Simulation summary

1. Al6PSb5 (Pmmm), at 6 GPa: r²SCAN atomic volume 19.3 Å³ per atom
2. CuVO3 (Im-3), +1.6% biaxial strain in the (111) plane: LDA DOS within ~0.4 eV of E_F 0.560 states/eV per atom
3. Pb2HgSSe2 (Cmc2_1): SevenNet-l3i5 (machine-learned potential) (remark: without LO-TO splitting) top zone-centre optical mode 213 cm-1
4. PbSrCrSnO6 (F-43m): SCAN spin polarisation in the vicinity of the Fermi level 100 %, largest atomic spin magnetic moment 2.032 μB
5. Cu4CoSn2S7 (C2): WC (remark: not the ground state) total magnetic moment per atom 0.21 Bohr magnetons per atom
6. BaMgNi5P2 (P4/mmm), +1% uniaxial strain along [110]: r²SCAN atomic volume 15.5 Å³ per atom
7. ordered Hg0.5Zn0.5SnSb2 (Aem2): vdW-DF-cx (remark: doubtful: it includes the strain energy of another functional's geometry) formation enthalpy 0.07 eV per atom
8. Nb2TiMo (P4/mmm), on the lattice of Nb2WMo: r²SCAN B_0 185 GPa